DFT results

Within hybrid DFT (HSE06), CaHfN2 (R-3m) is found to have a calculated band gap of 1.5 eV.
Within DFT (r2SCAN), GeLi2O3 (C2/c) is found to have a formation energy of -2.1 eV per atom.
Bi2Ga4GeSe (I-42m) was studied in r2SCAN+rVV10, where its volume equals 27 Å³ per atom.
Within hybrid DFT (HSE06), P4Se5 (P21) is found to have a calculated least direct gap of 2.33 eV.
B3Rh7 (P63mc) was studied in phonons alone in r2SCAN, at 300 K, where its mean free path of electrons at 300 K in r2SCAN, with any correction for spin-orbit coupling equals 1.4 nm and its phonon-limited resistivity at 300 K equals 109.31 μΩ cm. Experimentally, B3Rh7 (P63mc) has a resistivity of 88 μΩ cm (293 K).
Within DFT (r2SCAN), fcc CoH is found to have a net magnetic moment of 0.0 μB per atom.
Within hybrid DFT (HSE06), HgO4Te (P2/c) is found to have a net magnetic moment of 0.0 μB per atom.
Within r2SCAN+rVV10, C (Immm) is found to have a free path beyond which half of the heat is carried at 300 K by the Boltzmann equation in r2SCAN of 558.8 nm, a mean lattice thermal conductivity with one isotope of each element at 300 K by the Boltzmann equation in r2SCAN of 89.10 W/(m K), a share of the heat-carrying phonons' scattering that is by four-phonon collisions at 300 K by the Boltzmann equation in r2SCAN of 0.8 % and a rise in the lattice thermal conductivity in r2SCAN with dispersion forces at 300 K with one isotope of each element of 1.82 %.
Within hybrid DFT (HSE06), BaO6SrZr2 (I4mm) is found to have a net magnetic moment of 0.0 μB per atom.
ClCuO2Sr2 (R-3m) was studied in HSEsol, where its formation energy equals -2.3 eV per atom.
Within r2SCAN+D4, As2GeTe4 (R-3m) is found to have a density of 6.29 g/cm³ and an energy above competing phases of 32 meV/atom. Experimentally, it has a density of 6.26 g/cm³ (trigonal, X-ray density).
Within Boltzmann equation in r2SCAN+U, MnGa2O4 (Imma) is found to have a share of the lattice thermal conductivity that is tunnelling between modes at 300 K by the Boltzmann equation in r2SCAN+U of 2.82 % and a mean width of the phonons, as a share of their frequency, at 300 K by the Boltzmann equation in r2SCAN+U of 1.91 %.
Within Boltzmann equation in the hybrid HSE06, NiO4Se (Cmcm) (temperature: 300) (remark: without scattering by spins) is found to have a mean lattice thermal conductivity at 300 K by the Boltzmann equation in HSE06 of 8.02 W/(m K), a lattice thermal conductivity in its worst direction at 300 K by the Boltzmann equation in HSE06 of 6.55 W/(m K) and a ratio of the best direction's lattice thermal conductivity to the worst's at 300 K by the Boltzmann equation in HSE06 of 1.45.
Within DFT (r2SCAN), Al4HfNi2Zn (I4/mmm) is found to have a formation energy of -0.5 eV per atom.
Within DFT (r2SCAN), AsCuHTb (P4/nmm) is found to have a shear modulus of 56 GPa and a Young's modulus of 140 GPa.
Within DFT (r2SCAN), the (110) facet of AlGa3Mg3 (Imm2) (remark: perhaps lowered by a distortion) is found to have a surface energy of 0.7 J/m².
Within DFT (r2SCAN), Ca2Pd3 (R-3m) (spin-orbit: if heavy) is found to have a logarithmic mean energy of the phonons that couple in r2SCAN, with any correction for spin-orbit coupling of 8.7 meV and a product of λ and the phonons' mean square energy in r2SCAN, with any correction for spin-orbit coupling of 40 meV².
CdMg4Se5 (I-4) was studied in DFT (r2SCAN), where its volume equals 27 Å³ per atom.
AlCdCuTe3 (C2221) was studied in HSEsol, where its volume equals 29 Å³ per atom.
Mn3Ni2O8 (R-3m) was studied in r2SCAN+U, where its largest atomic moment equals 2.62 μB, its magnetisation equals 0.00 T and its lead of parallel spins over the best other order equals -35 meV per magnetic atom.
O6TiV2 (Cm) (temperature: 300) was studied in Boltzmann equation in the hybrid HSE06 (remark: without scattering by spins), where its mean lattice thermal conductivity at 300 K by the Boltzmann equation in HSE06 equals 8.24 W/(m K), its lattice thermal conductivity in its worst direction at 300 K by the Boltzmann equation in HSE06 equals 5.75 W/(m K) and its ratio of the best direction's lattice thermal conductivity to the worst's at 300 K by the Boltzmann equation in HSE06 equals 1.72.
Within r2SCAN+U, CuFeO3 (C2/m) is found to have a volume of 10 Å³ per atom.
CdSb2Zn (P212121) was studied in hybrid DFT (HSE06), where its calculated least direct gap equals 0.72 eV.
Within r2SCAN+rVV10, Br6Ga2Sr (R3) is found to have a shear modulus of 5 GPa and a Young's modulus of 14 GPa.